Within r2SCAN with HSE06 band edges, chromium substituting for scandium in cubic O3Sc2 [Ia-3] (lattice site of multiplicity 8 and Wyckoff letter a, bonded to 6 O, bond lengths averaging 2.12 Å) (remark: this method missed its lab check on levels) is found to have an E_ZPL (electron capture, initial charge +1) of 3.95 eV, a Franck-Condon shift dFC for capture of an electron by a center of charge +1 of 0.90 eV, an average phonon energy for electron capture in charge state +1 of 76 meV, a S (Huang–Rhys, lower bound) for e⁻ capture at q = +1 of 11.9, a classical CC-diagram barrier to nonradiative electron trapping by a defect of charge +1 of 2.57 eV and an emission linewidth at room temperature for electron capture by the +1 charge state of 0.65 eV.